r2SCAN on r2SCAN+rVV10 geometries gives a vacuum-separated HfO₂ (001) slab containing 6 cation layers and constructed from the monoclinic structure (space group P21/c) (with 2 NH3 taken up on each face per 26 Å² cell) (remark: not checked against measurements; sensitive to the arrangement of H) an absolute value of the vacuum-level discontinuity across the film of 0.00 eV.